Simulation summary

| Compound | Space group | System | Theory | Remark | Result |
|---|---|---|---|---|---|
| m-hafnia | - | P on the O site, on the O site with 3 Hf neighbours at a mean 2.08 Å, net spin 1 μB at charge +6 and 0 μB at charge +5, in a metastable form at charge +5 | DD-r²SCAN | it has rearranged away from the named sites; one charge is never the lowest (negative U); an unsure charge correction; such values missed their lab check | classical (Franck-Condon) emission energy for radiative electron capture at charge +6 2.40 eV |
| beta-silicon nitride | - | Ti on the Si site, net spin 0 μB at charge 0 and 1 μB at charge -1 | HISS | such values missed their lab check | classical (Franck-Condon) emission energy for radiative electron capture at charge 0 2.02 eV; E_abs for electron photoemission to the conduction band from q = -1 (vertical) 3.72 eV; vertical emission energy for recombination of a valence band hole with the defect in charge state -1 2.90 eV; vertical photoionisation energy for hole release from charge state 0 4.61 eV |
| Si (silicon) | - | Be at a substitutional site, net spin 1 μB at charge -1 and 0 μB at charge -2 | HISS | such values missed their lab check | classical (Franck-Condon) emission energy for radiative electron capture at charge -1 0.57 eV; E_abs for electron photoemission to the conduction band from q = -2 (vertical) 1.02 eV; vertical emission energy for recombination of a valence band hole with the defect in charge state -2 0.40 eV; vertical photoionisation energy for hole release from charge state -1 0.85 eV |
| α-aluminum oxide | R3̄c | interstitial Ir atom, net spin 0 μB at charge +3 and 1 μB at charge +2, in a metastable form at charge +2 | DD-r²SCAN | the same atoms are lower as another defect; such values missed their lab check | classical (Franck-Condon) emission energy for radiative electron capture at charge +3 2.61 eV; E_abs for electron photoemission to the conduction band from q = +2 (vertical) 6.57 eV; vertical emission energy for recombination of a valence band hole with the defect in charge state +2 3.58 eV; vertical photoionisation energy for hole release from charge state +3 7.54 eV |
| 4H-silicon carbide | - | interstitial Ir atom, net spin 0 μB at charge +3 and 1 μB at charge +2 | r2SCAN | one charge is never the lowest (negative U); such energies were too low in their lab check | classical (Franck-Condon) emission energy for radiative electron capture at charge +3 1.38 eV; E_abs for electron photoemission to the conduction band from q = +2 (vertical) 2.18 eV; vertical emission energy for recombination of a valence band hole with the defect in charge state +2 0.43 eV; vertical photoionisation energy for hole release from charge state +3 1.23 eV |
| low quartz (silica) | - | Mg on the Si site, net spin 1 μB at charge +1 and 0 μB at charge 0 | HISS | it has rearranged away from the named sites; the same atoms are lower as another defect; such values missed their lab check | classical (Franck-Condon) emission energy for radiative electron capture at charge +1 5.34 eV; E_abs for electron photoemission to the conduction band from q = 0 (vertical) 8.71 eV; vertical emission energy for recombination of a valence band hole with the defect in charge state 0 0.26 eV; vertical photoionisation energy for hole release from charge state +1 3.63 eV |
| β-Ga2O3 | C2/m | interstitial N, net spin 1 μB at charge 0 and 0 μB at charge -1, in a metastable form at charge 0 | DD-r²SCAN | the host also self-traps holes; such values missed their lab check | vertical emission energy for recombination of a valence band hole with the defect in charge state -1 1.79 eV; vertical photoionisation energy for hole release from charge state 0 5.12 eV |